{"compound": "hydroxylated α-Al2O3(0001), with 15.3 bridging OH per nm²", "system": "reaction O-H* + O-Zr(NMe2)3* → (O)2Zr(NMe2)2* + HNMe2 (later ligand exchange; following O-H* + Zr(NMe2)4 → O-Zr(NMe2)3* + HNMe2; the grafted Zr is bonded to one O and two OH of the surface), 1.37 nm² cell", "method": "transition-state theory on HSE06-D3(BJ)//r²SCAN+rVV10", "remark": "r2SCAN+rVV10 missed its lab check on barriers; the products lie above the transition state", "log10 of the rate constant of crossing the barrier in s⁻¹ (100 °C)": 11.8, "log10 of the rate constant of crossing the barrier in s⁻¹ (200 °C)": 12.0, "log10 of the rate constant of crossing the barrier in s⁻¹ (300 °C)": 12.1, "log10 of the rate constant of crossing the barrier in s⁻¹ (400 °C)": 12.2}
{"compound": "bare Pt(111)", "system": "reaction Ru(dmbd)(CO)3 → Ru(dmbd)(CO)2* + CO* (dissociative adsorption; dmbd = 2,3-dimethylbutadiene), 1.07 nm² cell", "method": "transition-state theory on r²SCAN+rVV10", "remark": "this method missed its lab check on barriers; its electronic state is in doubt", "log10 of the rate constant of crossing the barrier in s⁻¹ (from the adsorbed state, 100 °C)": 11.8, "log10 of the rate constant of crossing the barrier in s⁻¹ (from the adsorbed state, 200 °C)": 12.1}
{"compound": "α-cristobalite SiO₂(101) terminated by 4.9 non-geminal single silanol groups per nm²", "system": "reaction O-MoCl4* + HCOOH → O-MoCl3(O2CH)* + HCl (co-reactant's ligand exchange; following O-H* + MoCl5 → O-MoCl4* + HCl; the grafted Mo is bonded to one O of the surface), 1.63 nm² surface cell", "method": "transition-state theory on HSE06-D3(BJ)//r²SCAN+rVV10 with a CCSD(T) cluster correction", "remark": "r2SCAN+rVV10 missed its lab check on barriers; a lower path may exist", "log10 of the rate constant of crossing the barrier in s⁻¹ (from the adsorbed state, 300 °C)": 6.5, "log10 of the rate constant of crossing the barrier in s⁻¹ (from the adsorbed state, 400 °C)": 7.6}
{"compound": "OH/NH-terminated β-Si₃N₄(0001) (6.0 OH/nm², 6.0 NH/nm²)", "system": "etch step (*N)2SiF2 + HF(g) + NH3(g) → (*N)SiF3 + *NH + NH3(g) (HF breaking the Si-N back bond, with NH3 as the proton's relay; once the site has reacted with 1 HF; the site also has a dative bond to *NH2), 1.50 nm² surface cell", "method": "transition-state theory on r²SCAN+rVV10", "remark": "this method missed its lab check on barriers; a higher saddle may lie on the way; a lower adsorbed state, with the proton already passed, may exist; a lower path may exist; a proton is already shared or passed in the adsorbed state; the saddle covers only a later part of the step; the surface is metastable, as it has a lower form", "log10 of the rate constant of crossing the barrier in s⁻¹ (from the adsorbed state, 25 °C)": -16.4, "log10 of the rate constant of crossing the barrier in s⁻¹ (from the adsorbed state, 250 °C)": -3.9, "log10 of the rate constant of crossing the barrier in s⁻¹ (from the adsorbed state, 600 °C)": 2.8}
{"compound": "otherwise H-covered AlN(0001)", "system": "reaction NH2* + H* → NH3(g) (recombinative desorption) at two neighbouring top atoms (Al-NH2 and Al-H), H on three top atoms in four, 1.00 nm² cell", "method": "transition-state theory on HSE06-D3(BJ)//r²SCAN+rVV10", "remark": "r2SCAN+rVV10 missed its lab check on barriers; the path was followed in a higher electronic state; the products lie above the transition state; the surface rearranged as it relaxed", "log10 of the rate constant of crossing the barrier in s⁻¹ (1100 °C)": 4.5, "log10 of the rate constant of crossing the barrier in s⁻¹ (1350 °C)": 5.9, "log10 of the rate constant of crossing the barrier in s⁻¹ (1600 °C)": 7.0}
{"compound": "otherwise H-covered Si(001)-2×1", "system": "reaction SiH2* → Si* + H2(g) (elimination from an adsorbed fragment; the group's H leaves with one of its own H atoms) bridging neighbouring atoms of two dimers in one row (Si and Si), 2.36 nm² cell", "method": "transition-state theory on ωB97M-V//r²SCAN+rVV10", "remark": "not checked against measurements", "log10 of the rate constant of crossing the barrier in s⁻¹ (400 °C)": -1.4, "log10 of the rate constant of crossing the barrier in s⁻¹ (600 °C)": 2.0, "log10 of the rate constant of crossing the barrier in s⁻¹ (800 °C)": 4.2, "log10 of the rate constant of crossing the barrier in s⁻¹ (1000 °C)": 5.7}
{"compound": "clean Si(001)-2×1, with one P atom just under the site", "system": "reaction GeH4(g) → GeH3* + H* (dissociative adsorption) at the two atoms of one dimer (bare Si and bare Si), 2.36 nm² cell", "method": "transition-state theory on r²SCAN+rVV10", "remark": "this method missed its lab check on barriers", "log10 of the rate constant of crossing the barrier in s⁻¹ (from the adsorbed state, 800 °C)": 10.8, "log10 of the rate constant of crossing the barrier in s⁻¹ (from the adsorbed state, 1000 °C)": 11.0}
{"compound": "otherwise clean GaN(101̄0) surface", "system": "reaction CH3* + H* → CH4(g) (recombinative desorption) at two bonded surface atoms (Al-CH3 and N-H), 1.32 nm² surface cell", "method": "transition-state theory on ωB97M-V//r²SCAN+rVV10", "remark": "r2SCAN+rVV10 missed its lab check on barriers", "log10 of the rate constant of crossing the barrier in s⁻¹ (700 °C)": 2.5, "log10 of the rate constant of crossing the barrier in s⁻¹ (900 °C)": 4.3, "log10 of the rate constant of crossing the barrier in s⁻¹ (1100 °C)": 5.6}